ABC-type thermal ALD of Rh on Rh(111) (A = Rh(EtCp)(CO)2, B = O₂, C = NH₃), doses: 10 Pa for 2 s then 100 Pa for 10 s then 100 Pa for 10 s, with 5 s purges by a mean-field microkinetic model on r2SCAN+rVV10//rev-vdW-DF2 (worse than guessing on published processes) (remark: this model missed its lab check; the model has no sink for the precursor's carbon, so any that stays limits growth; the slab's lower magnetic state isn't used; self-limited growth) => net growth per cycle (GPC) of Rh at 300 °C 3.0 atoms/nm², net growth per cycle (GPC) of Rh at 400 °C 4.3 atoms/nm²